{"formula": "(100) Ti2MoAl3 surface", "sg": "Cmmm", "case": "t_film = 4.1 Å", "xc": "r²SCAN", "work function [eV]": 4.33}